Simulation summary

[phonons alone in r2SCAN, at 300 K] orthorhombic Hf5Sb2SnZn (Cmcm, No. 63): electron λ_mfp (300 K, r2SCAN) = 6.6 nm
[r²SCAN] tetragonal Al4Co5Fe (P4/mmm, No. 123): plasma frequency anisotropy ωp,mid/ωp,max along the principal axes = 1, flat-surface solar absorptance = 46 %, visible light transmission (VLT) at 200 nm film thickness = 0.00 %, plasmonic FOM (−Re ε/Im ε) at 555 nm = 0.00, reflectance R at λ = 555 nm = 53 %, reflectance difference between polarizations at 555 nm = 2 points
[AMSET without the carriers' screening of phonons (r2SCAN's bands fitted to HSE06's, with spin-orbit coupling)] Ba4Cu2O7 (P21/c): Fröhlich scattering fraction for holes in the impurity-free crystal at 600 K = 97 %, thermoelectric power factor (PF) anisotropy ratio, best/worst axis, with hole doping optimized for the best axis (AMSET, T = 600 K) = 2.5, peak thermoelectric power factor (PF) for holes along the most favorable axis calculated with AMSET at 600 K = 2.4 μW/(cm K²), σ (p = 10¹⁹ cm⁻³, 600 K, AMSET) = 1 S/cm, μp from AMSET at 600 K and 10¹⁹ holes/cm³ = 0.0 cm² V⁻¹ s⁻¹
[r2SCAN+U+rVV10] rhombohedral Mg2NiO6W (R3, No. 146): crystallographic density Dx = 6.22 g/cc, energy relative to competing phases = 54 meV/atom
[r²SCAN] cubic BHfRu3 (Pm-3m, No. 221): crystallographic density Dx = 11.95 g/cc, energy relative to competing phases = 19 meV/atom, E_coh = 6.81 eV atom⁻¹, total density of states (TDOS) at EF = 0.40 per eV per atom
[Meep, on r2SCAN+rVV10] monoclinic SSe2Zr2 (C2/m, No. 12): extinction ratio of the wire grid at 365 nm = 10.8 dB, 365 nm transmittance as a wire-grid polarizer = 74 %
[r²SCAN] ringwoodite (Mg2O4Si): r2SCAN-calculated ε_inf = 2.90
[r²SCAN] Sb3AsS6 (Pmc21): r2SCAN-calculated ε_inf = 11.48
[r2SCAN+rVV10] rhombohedral BaSe8Ti4 (R-3m, No. 166): formation energy = -1.49 eV atom⁻¹
[r2SCAN+U] Ca2TaMoO6 (P21/m) (remark: without scattering by spins): lattice thermal conductivity along the a axis at room temperature from the Boltzmann transport equation with r2SCAN+U = 5.28 W/(m·K), κ_lat,b (300 K, BTE, r²SCAN+U) = 5.56 W/(m·K), c-axis lattice thermal conductivity at room temperature from the Boltzmann transport equation with r2SCAN+U = 5.24 W/(m·K), largest eigenvalue of κ_lat (r2SCAN+U, phonon BTE, T = 300 K) = 5.56 W/(m·K), orientation-averaged κph at room temperature with all elements monoisotopic (Boltzmann transport, r2SCAN with a Hubbard U correction) = 5.39 W/(m·K)
[HSE06] monoclinic FeO5SbSr (C2/c, No. 15): mean atomic volume = 13.8 Å³ per atom
[PBEsol] tetragonal MgPd5Te (P4/mmm, No. 123), (112)-oriented surface: work function Φ = 4.70 eV